formula  system  functional  remark  result
gaseous C2HF5  name: pentafluoroethane  ωB97M-V//ωB97X-D3(BJ)  -  adiabatic ionization energy 11.89 eV
silicon (100) surface in the 2×1 reconstruction with one chlorine atom at each end of every dimer  etch step (*Si)2CCl2 + HCl(g) → (*Si)CHCl2 + *SiCl (HCl breaking the C-Si back bond; once the site has reacted with 1 Cl2; C in place of the reacting Si atom), periodic slab with a lateral area of 1.18 nm²  transition-state theory on HSE06-D3(BJ)//r2SCAN+rVV10  r2SCAN+rVV10 missed its lab check on barriers; a lower path may exist; includes the strain of a crowded layer  log base 10 of the number of barrier crossings per second per open site from the gas at 25 °C and 1 Torr -32.3; log base 10 of the number of barrier crossings per second per open site from the gas at 250 °C and 1 Torr -17.2; log base 10 of the number of barrier crossings per second per open site from the gas at 600 °C and 1 Torr -9.0; log base 10 of the per-second reaction rate constant of the adsorbed species at 25 °C -26.9; log base 10 of the per-second reaction rate constant of the adsorbed species at 250 °C -10.9
OH-terminated α-cristobalite SiO₂(101) with 4.9 OH nm⁻² as single silanols  reaction O-SiH2(NEt2)* + NH2 → O-SiH2(NEtCHMe)* + NH3 (hydrogen abstraction by a radical; following O-H* + SiH2(NEt2)2 → O-SiH2(NEt2)* + HNEt2; the grafted Si is bonded to one O of the surface), periodic cell with a 1.63 nm² cross section  HSE06-D3(BJ)//r2SCAN+rVV10 with a ωB97M-V cluster correction  not checked against measurements; depends by tenths of an eV on whether the radical is hydrogen-bonded; depends on whether the radical takes a hydrogen bond  activation energy from the adsorbed state 0.31 eV; E(TS) − E(separated reactants) 0.23 eV; backward activation energy from the adsorbed product complex 1.02 eV; overall E_a (max. rise from any state to a later state, incl. desorption) 0.31 eV
a-InGaZnO₄ cooled at a rate of 270 × 10¹² K/s  Ga atom (neighbours O at 1.82, 1.85, 1.86 and 1.91 Å; nearest metal In at 3.04 Å; 2.4 Å from the defect) at interstitial H (charge 0; as H on metal; nearest metals Zn at 1.7 Å, Ga at 2.4 Å, Zn at 2.5 Å, Ga at 2.8 Å and In at 3.0 Å)  r2SCAN meta-GGA  a learned potential made the glass; the structure isn't a minimum in HSE06; this method's Ga and In couplings were 30 to 70% too small in two measured radicals; the isotropic part lacks core polarization; this form is never the stable one in HSE06  isotropic ⁶⁹Ga hyperfine interaction A_iso -46.3 MHz; gallium-69 principal hyperfine value of least magnitude -44.4 MHz; ⁶⁹Ga hyperfine principal value (intermediate in magnitude) -46.8 MHz; principal ⁶⁹Ga HFCC (largest in magnitude) -47.6 MHz
B diffusion into the Ta(110) surface  1.6 × 10¹⁴ B atoms/cm², from the preferred adsorption site to the preferred site up to 2.15 Å below the surface  RPBE on rescaled rev-vdW-DF2 geometries  not checked against measurements  overall barrier height excluding zero-point energy 0.99 eV
an N dangling bond (backed by three Ga) near the interface of Al2SiO5 on GaN(0001)  1.1 Å into the GaN from interface 2, the N face, (000-1), of GaN against Al2SiO5, total charge 0, reaction: N• + H2 → N-H + H  HISS  one path at one site in one model; the released atom ends up bonded, not free; not checked against measurements  relative energy of the final state (zero: separated neutral dangling bond and H₂ gas molecule) -0.28 eV; energy of the separated products relative to the separated reactants -0.35 eV
the reaction Mo(CH3C(CH2)(CH3)N)* → Mo* + CH3C(CH2)(CH3)N* on Si-terminated hexagonal MoSi2(10-11)  -  RPBE//rev-vdW-DF2  the saddle has no imaginary mode on a rigid slab; the surface itself rearranges; the barrier may be too low, as DFT didn't follow the whole path; a much lower path may exist  reaction barrier measured from the adsorbed reactant 1.76 eV
hydroxylated m-ZrO₂(-111) surface (coverages in nm⁻²: terminal OH 2.3, bridging OH 2.3, H₂O 2.3)  band of the O-H stretch of hydrogen-bonded OH2 bonded to Zr (3 modes per cell), lateral cell size 1.3 nm²  r2SCAN+rVV10  such values missed their lab check in r2SCAN+rVV10; rough for a hydrogen-bonded group  0→1 transition wavenumber (Morse oscillator estimate) 2578 1/cm
polar dissociation of an isolated CF₃CF₂CH₃ molecule by electron impact to isomerized CF₃CF₂CH₂⁺ and H⁻  parent molecule: 1,1,1,2,2-pentafluoropropane  r2SCAN-D4//ωB97X-D3(BJ)  not checked against measurements  0 K thermochemical threshold energy 11.72 eV
amorphous InGaO_x (In/Ga = 1/2)  O atom (bonded to 1 In and 2 Ga; 3.62 Å from the defect) at interstitial H (charge -1; as H on metal; nearest metals In at 1.8 Å, Ga at 2.1 Å, Ga at 3.1 Å, Ga at 3.4 Å and Ga at 3.7 Å)  LAK on r2SCAN geometries  such values missed their lab check; a learned potential made the glass; usually not the lowest form at this charge  electric quadrupole coupling constant C_Q of the O-17 nucleus 4.41 MHz
a 3-atom Mo cluster on monolayer WS2  lowest flat-lying form  r2SCAN+rVV10  the flat form isn't level  minimum intra-cluster Mo-Mo bond length 2.07 Å; distance to the nearest surface S atom 2.31 Å; Bader charge transfer from the cluster to the support (positive when the cluster loses electrons) 1.26 e; sum of the Hirshfeld spin moments of the cluster atoms 1.4 μ_B; adhesion energy of the cluster to the support, without cluster relaxation energy (positive = attractive) 2.92 eV
AsOBr⁻ + Br dissociation channel of electron attachment to an isolated AsOBr₂ molecule  -  B2GP-PLYP-D3(BJ)//ωB97X-D3(BJ)  not checked against measurements  0 K thermochemical threshold energy -1.13 eV
amorphous InZnO_x (In/Zn = 1/1)  O atom (bonded to 4 In; 3.87 Å from the defect) at an O vacancy (charge 0; the missing O was bonded to 3 In; nearest metals In at 1.8 Å, In at 1.9 Å, In at 2.7 Å, Zn at 3.0 Å and Zn at 3.3 Å)  r2SCAN meta-GGA  not checked against measurements; a learned potential made the glass; with the core hole its sign may differ  initial-state ΔBE(O 1s) vs. the O mean in the defect-free film 0.07 eV; O 1s binding energy shift without final-state effects, relative to the same atom in the absence of the defect -0.10 eV
gaseous InCl2(OSiMe3)  name: dichloro(trimethylsiloxo)indium  binary-encounter-Bethe (BEB) theory on Hartree-Fock orbitals with an ωB97M-V threshold  not checked against measurements  σ_max (total electron-impact ionization) 22.2 Å²; peak position of the electron-impact ionization cross section 76 eV
Si0.5Ge0.5(100)-(2×1), with one F on each dimer atom  etch step (*Ge)2(*GeF)SiF + HF(g) → (*Ge)(*GeF)SiF2 + *GeH (HF breaking the Si-Ge back bond), at the Si that starts bonded to F at 1.59, Ge at 2.38, Ge at 2.38 and Ge at 2.46 Å, whose 2.38 Å bond breaks, 1.22 nm² cell  rev-vdW-DF2//r2SCAN+rVV10  r2SCAN+rVV10 missed its lab check on barriers; one random arrangement of the alloy  activation energy from the adsorbed state 1.48 eV; ΔE‡ measured from the separated reactants 0.97 eV; energy barrier for the reverse reaction 1.62 eV
Si(nPr)(OMe)3 adsorbed on TiN(111), with a full layer of O in the places of the next N  adsorbed without dissociation, 0.68/nm²  r2SCAN+rVV10  an idealized termination; a bond of the surface opens  Q_Bader(adsorbate), net 0.17 e; work function change upon adsorption -2.17 eV